Computed values

- ZrHfSiGeTe$_{8}$, atomically thin sheet, -1% uniaxial strain along the shortest lattice vector: DFT-PBE cell parameter a 3.966 angstrom, length of lattice vector b 11.04 angstrom, nearest-neighbor distance averaged over all atoms 2.731 angstrom, thickness t measured between outermost atomic centres 7.442 angstrom, minimum first-shell distance around Te 2.643 angstrom, longest Te bond length in the first coordination shell 2.993 angstrom
- Si8C5Ge3 (Cm), +1.2% uniaxial strain along [001]: DFT-r2SCAN longest Ge bond length in the first coordination shell 2.345 angstrom, average strain perpendicular to the loading direction -0.361 %